A C atom (bonded to 3 H and Pt, and to Ta of the surface) of intact adsorbed Pt(MeCp)Me3 on bare cubic TaN(100), distorted (coverage 0.65 per nm²) was studied in r²SCAN ΔSCF on r²SCAN+rVV10 geometries (remark: its lab check passed, but had no case like this; the thin slab distorts; the surface is metastable, as it has a lower form; partly dissociated, with a bond stretched by over 18%; the slab is probably too thin, so it may be 0.4 eV off), where its C 1s BE (vs. EF, one-point calibration to experiment) equals 284.05 eV.
Within PBEsol ΔSCF on r²SCAN+rVV10 geometries, a C atom (bonded to O and 2 C; one of 2 alike) of intact adsorbed acetylacetone (enol) on F/a-HfO2 at 6.7 F atoms nm⁻² (surface coverage 0.84 nm⁻²) (remark: its lab check passed, but had no case like this; one small patch, and a learned potential made the glass; the surface is metastable, as it has a lower form; less sure, as electrons probably drifted into a level that the hole pulls down) is found to have a BE(C 1s) relative to E_vac of the surface prior to adsorption (single-line experimental calibration) of 293.47 eV.
Within HSE06 ΔSCF on r²SCAN+rVV10 geometries, a C atom (bonded to 3 H and C; one of 8 alike) of intact adsorbed Hf(OiPr)4 on a-SiO2 with OH coverage of 4.1 nm⁻² (surface coverage 0.34 nm⁻²) (remark: its lab check passed, but had no case like this; one small patch, and a learned potential made the glass; the surface is metastable, as it has a lower form; at best metastable, as a reacted form is lower) is found to have a BE(C 1s) relative to E_vac of the surface prior to adsorption (single-line experimental calibration) of 289.98 eV.
Within r²SCAN ΔSCF on r²SCAN+rVV10 geometries, a C atom (in C2H5Zn; bonded to 2 H, C and Zn) of reacted ZnEt2 (split into C2H5Zn (on Ge and O) and C2H5 (on Si)) on (OH + H)/Si0.5Ge0.5(100) (Si–OH and Ge–H on each dimer, alternate sides of the row) (surface coverage 0.82 nm⁻²) (remark: its lab check passed, but had no case like this; one random arrangement of the alloy; other products may be lower) is found to have a BE(C 1s) relative to E_vac of the surface prior to adsorption (single-line experimental calibration) of 288.28 eV.
Within r²SCAN ΔSCF on r²SCAN+rVV10 geometries, a C atom (in C4H10AlO; bonded to 3 H and C; one of 2 alike) of the adsorbed product of the step O-H* + AlMe2(OiPr) → O-AlMe(OiPr)* + CH4 on Ge(100)-(2×1), with one OH and one H on each dimer, and every OH on the same side of the row (coverage 0.78 per nm²) (remark: its lab check passed, but had no case like this; the product may have lower forms) is found to have a BE(C 1s) relative to E_vac of the surface prior to adsorption (single-line experimental calibration) of 289.14 eV.
A C atom (in a molecule with no bond to the surface; bonded to O and Ru; one of 3 alike) of intact adsorbed tricarbonyl(2,3-dimethylbutadiene)ruthenium on (0001)-oriented α-Al2O3 with its surface hydroxylated to 15.3 bridging OH per nm² (surface coverage 0.73 nm⁻²) was studied in PBEsol ΔSCF on r²SCAN+rVV10 geometries (remark: its lab check passed, but had no case like this), where its BE(C 1s) relative to E_vac of the surface prior to adsorption (single-line experimental calibration) equals 291.73 eV.
A C atom (in C8H13Pt; bonded to H, 2 C and Pt, and to Ta of the surface) of reacted Pt(MeCp)Me3 (split into C8H13Pt (on Ta) and CH3 (on Ta)) on bare Ta(110) (coverage 0.81 per nm²) was studied in PBEsol ΔSCF on r²SCAN+rVV10 geometries (remark: its lab check passed, but had no case like this; other products may be lower), where its C 1s BE (vs. EF, one-point calibration to experiment) equals 284.47 eV.
A C atom (in CH4InO; bonded to 3 H and In) of the adsorbed product of the step O-InMe2* + H2O → O-InMe(OH)* + CH4 (earlier: InMe3 binds at O-H and loses Me as CH4) on hydroxylated bixbyite In2O3(111), with 3.4 bridging OH per nm² (coverage 0.56 per nm²) was studied in r²SCAN ΔSCF on r²SCAN+rVV10 geometries (remark: its lab check passed, but had no case like this; the product may have lower forms), where its BE(C 1s) relative to E_vac of the surface prior to adsorption (single-line experimental calibration) equals 288.72 eV.
A C atom (bonded to H and 2 C; C-C 1.34 to 1.48 Å; one of 2 alike) of intact adsorbed aniline on bare Si(111) reconstructed 2×2 with adatoms and rest atoms (surface coverage 0.65 nm⁻²) was studied in HSE06 ΔSCF on r²SCAN+rVV10 geometries (remark: the real surface's full reconstruction is left out; less sure, as electrons probably drifted into a level that the hole pulls down), where its BE(C 1s) relative to E_vac of the surface prior to adsorption (single-line experimental calibration) equals 288.86 eV.
A C atom (bonded to 3 H and C) of intact adsorbed Si(nPr)(OMe)3 on hydroxylated monoclinic ZrO2(-111), with 4.5 bridging OH per nm² (coverage 0.75 per nm²) was studied in HSE06 ΔSCF on r²SCAN+rVV10 geometries (remark: its lab check passed, but had no case like this; a bond of the surface opens), where its BE(C 1s) relative to E_vac of the surface prior to adsorption (single-line experimental calibration) equals 290.36 eV.
A C atom (bonded to H, O and 2 C) of intact adsorbed AlMe2(OiPr) on clean Al(111) (surface coverage 0.91 nm⁻²) was studied in PBEsol ΔSCF on r²SCAN+rVV10 geometries (remark: its lab check passed, but had no case like this), where its C 1s BE (vs. EF, one-point calibration to experiment) equals 286.72 eV.
Within HSE06 ΔSCF on r²SCAN+rVV10 geometries, a C atom (bonded to H, 2 C and N; one of 2 alike) of intact adsorbed SiH3(NiPr2) on clean AlN(10-10) surface (surface coverage 1.08 nm⁻²) (remark: its lab check passed, but had no case like this; at best metastable, as a reacted form is lower) is found to have a BE(C 1s) relative to E_vac of the surface prior to adsorption (single-line experimental calibration) of 291.47 eV.
A C atom (in C6H18N3Sn; bonded to 3 H and N; one of 6 alike) of reacted Sn(NMe2)4 (split into C6H18N3Sn (on Ni and Si) and C2H6N (on Si)) on clean (010)-oriented NiSi surface (Pnma convention, b shorter than a and c) (surface coverage 0.44 nm⁻²) was studied in RPBE ΔSCF on r²SCAN+rVV10 geometries (remark: its lab check passed, but had no case like this; the thin slab distorts; the surface is metastable, as it has a lower form; other products may be lower), where its C 1s BE (vs. EF, one-point calibration to experiment) equals 285.60 eV.
A C atom (bonded to 3 H and N; one of 2 alike) of intact adsorbed HNMe2 on clean GaN(10-10) surface (surface coverage 1.01 nm⁻²) was studied in r²SCAN ΔSCF on r²SCAN+rVV10 geometries (remark: its lab check passed, but had no case like this), where its BE(C 1s) relative to E_vac of the surface prior to adsorption (single-line experimental calibration) equals 291.49 eV.
A C atom (in C6H14N; bonded to 3 H and C; one of 4 alike) of the adsorbed product of the step SiH3(NiPr2) → SiH3* + NiPr2* on clean W(110) (surface coverage 0.88 nm⁻²) was studied in PBEsol ΔSCF on r²SCAN+rVV10 geometries (remark: its lab check passed, but had no case like this; the product may have lower forms), where its C 1s BE (vs. EF, one-point calibration to experiment) equals 284.50 eV.
A C atom (in C8H20N2Si; bonded to 3 H and C; 4.0 Å above the adsorbate-free surface's top heavy atom; one of 2 alike) of reacted SiH2(NEt2)2 (split into C8H21N2Si (on Mo) and H (on Mo)) on clean Mo(110) (surface coverage 0.65 nm⁻²) was studied in RPBE ΔSCF on r²SCAN+rVV10 geometries (remark: its lab check passed, but had no case like this; other products may be lower), where its C 1s BE (vs. EF, one-point calibration to experiment) equals 284.69 eV.
Within PBEsol ΔSCF on r²SCAN+rVV10 geometries, a C atom (bonded to 3 H and N; C-N 1.45 Å; one of 4 alike) of intact adsorbed Hf(NMe2)4 on (0001)-oriented wurtzite-phase ZnO, surface-hydroxylated to 5.6 bridging OH groups/nm² (surface coverage 0.92 nm⁻²) (remark: its lab check passed, but had no case like this; the slab has an unscreened polarization field; the slab's own field lowers the top's lines by roughly 0.2 eV against the substrate's; a bond of the surface opens) is found to have a BE(C 1s) relative to E_vac of the surface prior to adsorption (single-line experimental calibration) of 288.34 eV.
A C atom (in C5H5Ni; bonded to H and 2 C; one of 3 alike) of the adsorbed product of the step N-H* + NiCp2 → N-Ni(C5H5)* + CpH on β-Si3N4(0001) with 6.0 NH2 and 6.0 NH per nm² (coverage 0.67 per nm²) was studied in PBEsol ΔSCF on r²SCAN+rVV10 geometries (remark: its lab check passed, but had no case like this; the product may have lower forms), where its BE(C 1s) relative to E_vac of the surface prior to adsorption (single-line experimental calibration) equals 287.18 eV.
A C atom (bonded to 2 H, N and C) of intact adsorbed HNEtMe on clean TiN(100) surface (surface coverage 0.86 nm⁻²) was studied in RPBE ΔSCF on r²SCAN+rVV10 geometries (remark: its lab check passed, but had no case like this; the hole is probably overscreened in this small cell), where its C 1s BE (vs. EF, one-point calibration to experiment) equals 287.18 eV.
An added C atom (bonded to 2 Al at 2.04 to 2.05 Å, 3 Ti at 2.16 to 2.33 Å and 1 Hf at 2.60 Å; 0.5 Å outside the electrode's outer plane) at interstitial C (0.5 Å outside the electrode's outer plane) in a stack of monoclinic-phase HfO2(001) capacitor with Ti3AlC(001) electrodes was studied in PBEsol ΔSCF on r²SCAN geometries (remark: atoms' shifts narrowly missed their lab check; one small model of the interface; the stack's own moments are left out), where its Fermi-level-referenced C 1s binding energy (calibrated with one measured line) equals 282.87 eV, its ΔEB(C 1s) relative to the electrode-interior average without the defect equals 0.53 eV, its initial-state component of the C 1s binding-energy shift, referenced to the average peak position inside the electrode in the defect-free structure equals 0.62 eV and its C 1s final-state shift vs. the mean peak position in the electrode interior in the absence of the defect equals -0.09 eV.
Within r²SCAN ΔSCF on r²SCAN+rVV10 geometries, a C atom (in C4H10Ga; bonded to 3 H and C; one of 2 alike) of reacted GaEt3 (split into C4H10Ga (on O) and C2H5CuO (with CuO from the slab, with no bond to the surface)) on clean Cu2O(111) surface (surface coverage 0.81 nm⁻²) (remark: its lab check passed, but had no case like this; another termination may be more stable; the surface is metastable, as it has a lower form; includes a rearrangement of the slab; other products may be lower) is found to have a BE(C 1s) relative to E_vac of the surface prior to adsorption (single-line experimental calibration) of 289.53 eV.
A C atom (in C2H5Zn; bonded to 2 H, C and Zn) of the adsorbed product of the step ZnEt2 → ZnEt* + Et* on clean Ni(111) (surface coverage 1.20 nm⁻²) was studied in RPBE ΔSCF on r²SCAN+rVV10 geometries (remark: its lab check passed, but had no case like this; the product may have lower forms), where its C 1s BE (vs. EF, one-point calibration to experiment) equals 283.24 eV.
A C atom (in C5H7O2; bonded to H and 2 C) of reacted acetylacetone (enol) (split into C5H7O2 (on Sn) and H (on O)) on clean rutile SnO2(110) (surface coverage 0.78 nm⁻²) was studied in PBEsol ΔSCF on r²SCAN+rVV10 geometries (remark: its lab check passed, but had no case like this; other products may be lower), where its BE(C 1s) relative to E_vac of the surface prior to adsorption (single-line experimental calibration) equals 290.12 eV.
A C atom (in CH3; bonded to 3 H, and to Pd of the surface; one of 2 alike) of reacted InMe3 (split into CH3In (on Pd) and 2 × CH3 (on Pd)) on clean Pd(111) (surface coverage 0.95 nm⁻²) was studied in RPBE ΔSCF on r²SCAN+rVV10 geometries (remark: its lab check passed, but had no case like this; other products may be lower), where its C 1s BE (vs. EF, one-point calibration to experiment) equals 282.96 eV.
A C atom (bonded to 3 H and Zn; one of 2 alike) of intact adsorbed ZnMe2 on (2×2)-O/Ru(0001) (0.25 ML, hcp hollow) (surface coverage 0.99 nm⁻²) was studied in RPBE ΔSCF on r²SCAN+rVV10 geometries (remark: its lab check passed, but had no case like this; at best metastable, as a reacted form is lower), where its C 1s BE (vs. EF, one-point calibration to experiment) equals 282.85 eV.
Within PBEsol ΔSCF on r²SCAN+rVV10 geometries, a C atom (in CO; bonded to O, and to 3 Co of the surface) of reacted COS (split into CO (on Co) and S (on Co)) on bare Co(0001) (coverage 1.19 per nm²) (remark: its lab check passed, but had no case like this; other products may be lower) is found to have a C 1s BE (vs. EF, one-point calibration to experiment) of 285.32 eV.
Within r²SCAN ΔSCF on r²SCAN+rVV10 geometries, a C atom (in C5O5W; bonded to O and W) of reacted W(CO)6 (split into C5O5W (on Cu) and CO (on Cu)) on clean Cu(100) (surface coverage 0.99 nm⁻²) (remark: its lab check passed, but had no case like this; other products may be lower; a charge-transfer final state, so the main line may lie higher) is found to have a C 1s BE (vs. EF, one-point calibration to experiment) of 286.14 eV.
A C atom (in C5O5W; bonded to O and W; C-O 1.14 Å, C-W 2.05 Å) of the adsorbed product of the step W(CO)6 → W(CO)5* + CO* on clean Pt(111) (surface coverage 0.94 nm⁻²) was studied in RPBE ΔSCF on r²SCAN+rVV10 geometries (remark: its lab check passed, but had no case like this; the program warned about the relaxation's electronic state; the product may have lower forms), where its C 1s BE (vs. EF, one-point calibration to experiment) equals 285.46 eV.
A C atom (bonded to 2 H, N and C; one of 6 alike) of intact adsorbed Ta(NtBu)(NEt2)3 on clean Ir(111) (surface coverage 0.63 nm⁻²) was studied in RPBE ΔSCF on r²SCAN+rVV10 geometries (remark: its lab check passed, but had no case like this), where its C 1s BE (vs. EF, one-point calibration to experiment) equals 284.86 eV.
Within HSE06 ΔSCF on r²SCAN+rVV10 geometries, a C atom (bonded to H, 2 C and Mg; one of 2 alike) of intact adsorbed MgCp2 on clean anatase TiO2(101) (surface coverage 0.86 nm⁻²) (remark: its lab check passed, but had no case like this; partly dissociated, with a bond stretched by over 18%) is found to have a BE(C 1s) relative to E_vac of the surface prior to adsorption (single-line experimental calibration) of 288.86 eV.
A C atom (bonded to 3 H and Pt; one of 2 alike) of intact adsorbed Pt(MeCp)Me3 on clean Rh(111) (surface coverage 1.01 nm⁻²) was studied in PBEsol ΔSCF on r²SCAN+rVV10 geometries (remark: its lab check passed, but had no case like this; partly dissociated, with a bond stretched by over 18%), where its C 1s BE (vs. EF, one-point calibration to experiment) equals 283.26 eV.